LAK on r²SCAN geometries gives a Zn atom (bonded to 5 O; to 4 O without the defect; 2.49 Å from the defect) at interstitial H (charge -1; as a hydroxyl; nearest metals Zn at 2.5 Å, Zn at 2.6 Å, Ga at 2.7 Å, Zn at 2.7 Å and Ga at 2.7 Å) in amorphous Ga-Zn mixed oxide with a molar Ga-to-Zn ratio of 1:2 (remark: such values missed their lab check; a learned potential made the glass; metals trap two of the electrons, and in HSE06 such forms are almost never as stable as charge +1; includes a lasting rearrangement of the glass) a zinc-67 quadrupolar coupling C_Q of -26.9 MHz.
r²SCAN-D4//ωB97X-D3(BJ) gives the pre-reaction complex of the gas-phase ligand exchange GaH(C2H5)2 + BH3 → GaH2(C2H5) + BH2CH2CH3 (singlet spin state) (remark: not checked against measurements) an enthalpy relative to the separated reactants at 298 K of -164.9 kJ/mol.
BEEF-vdW on rev-vdW-DF2 geometries predicts that an ordered monolayer of the phosphonic acid C4H11O3P (R-PO(OH)2 → RPO3H* + H*, R = butyl, H* on a surface anion) on clean β-Ga2O3 (010) surface (molecular coverage 1.46 nm⁻², 1 per periodic cell) (remark: this kind of calculation missed its lab check; such changes were mostly too negative; protons moved, so the layer isn't quite the equation's product) has a coating-induced work function change Δφ from the vacuum level shift under flat-band conditions of -0.41 eV.
G0W0@ωB97X-D3(BJ)//ωB97X-D3(BJ) predicts that gaseous HfCpF (name: (cyclopentadienyl)fluorohafnium) (remark: not checked against measurements; spin-contaminated) has a BE of occupied level 7 (levels counted from the highest, degeneracies grouped) of 14.7 eV, a BE of occupied level 8 (levels counted from the highest, degeneracies grouped) of 18.1 eV, a BE of occupied level 9 (levels counted from the highest, degeneracies grouped) of 18.5 eV, a BE of occupied level 10 (levels counted from the highest, degeneracies grouped) of 23.1 eV, a BE of occupied level 11 (levels counted from the highest, degeneracies grouped) of 27.5 eV and a BE of occupied level 12 (levels counted from the highest, degeneracies grouped) of 34.2 eV.
LDA on r²SCAN+rVV10 geometries gives a free-standing (011) film of 12 cation layers cut from polar orthorhombic (Pca21) ZrO2 (polar axis c, 1×2 cell, with 1 × (O²⁻ added on the positive face and O²⁻ taken off on the negative face) per 76 Å² cell) (remark: not checked against measurements; the bare film is only metastable) an energy change relative to the bare film per pair of surface charges added (negative = favorable) of -3.283 eV.
r2SCAN gives an O atom (bonded to 2 In and 2 Ga; 3.54 Å from the defect) at an O vacancy (charge 0; the missing O was bonded to 1 In and 2 Ga; nearest metals Ga at 1.4 Å, In at 1.7 Å, Ga at 2.6 Å, Ga at 3.5 Å and Ga at 3.5 Å) in amorphous In-Ga mixed oxide with a molar In-to-Ga ratio of 1:5 (remark: not checked against measurements; a learned potential made the glass; includes a lasting rearrangement of the glass; with the core hole its sign may differ) an initial-state oxygen 1s core-electron binding energy minus its mean value in the film without defects of -0.37 eV and an O 1s binding energy shift in the initial-state approximation, relative to the same atom without the defect of -0.24 eV.
rev-vdW-DF2 gives the band of the bend of NH bonded to two Si (one mode per cell) at the reacting site after the step N-HfCl3* + N2H4 → N-HfCl2(NHNH2)* + HCl (earlier: HfCl4 binds at N-H and loses Cl as HCl) on β-Si3N4(0001) with 6.0 NH2 and 6.0 NH per nm² (1.5 nm² cell) (remark: such values missed their lab check in r2SCAN+rVV10; the product may have lower forms) a harmonic wavenumber of 1143 cm-1.
rev-vdW-DF2 gives the band of the bend of SiH bonded to three Mo (the higher in wavenumber of 2 such; one mode per cell) at the reacting site after the step SiH4 → SiH3* + H* on bare Mo(110) surface (slab model with a cell area of 1.1 nm²) (remark: such values missed their lab check in r2SCAN+rVV10; the product may have lower forms) a harmonic wavenumber of 618 cm-1.